Simulation summary

DD-PBE0 on HSE06 geometries gives the vacancy–Ta complex (V_Sn–Ta_Sn) in tetragonal rutile tin dioxide (charge -2, spin 1/2, about C1 symmetry, nucleus: Sn with 6 O at 2.02 to 2.08 Å, 2.07 Å from the atom with the most spin) (remark: the isotropic part lacks core polarization) an isotropic ¹¹⁹Sn hyperfine coupling a of 240 MHz and an axial ¹¹⁹Sn hyperfine coupling b (A∥ = a + 2b) of 5.33 MHz.